First-principles data

## Na2HPO4 in P21/c, monoclinic
r²SCAN shifted to the HSE06 gap results
long-wavelength index of refraction: 1.51
ε∞: 2.29
index of refraction n for 589 nm light: 1.52
Δn (long-wavelength limit): 0.050
birefringence at a wavelength of 589 nm: 0.051
Abbe number Vd: 80
experimental value: Na2HPO4 (nahpoite, P21/m): refractive index = 1.49 (at 589 nm, least principal value)